Computed values

Q: What does DFT (r2SCAN) give for O diffusion along the fcc-Cu (001) Σ5 twist grain boundary (remark: this method missed its lab check)?
A: The diffusion barrier of interstitial O along [310] is 0.25 eV and the diffusion barrier of interstitial O along [-130] is 0.24 eV.

Task: estimate the DFT (PBEsol) result for O diffusion along the Σ7 (321)[-111] symmetric tilt grain boundary in bcc Mo (remark: the same calculation in r2SCAN missed its lab check).
Answer: diffusion barrier of interstitial O along [-111] 0.48 eV and diffusion barrier of interstitial O along [1-45] 2.52 eV